Computed values

formula  space group  functional  softest optical mode frequency at q = 0 (negative if unstable) [1/cm]
ordered Al₀.₅Ga₀.₅  No. 63  r²SCAN  -44.16
CoPt₃Ni₄ intermetallic  No. 44  EAM (force field)  88.43
Y₃Ru₂Al intermetallic  No. 123  PBEsol  75.91
In₂Ga₃NSb₄  No. 160  MACE-MPA-0 (machine-learned potential)  -34.34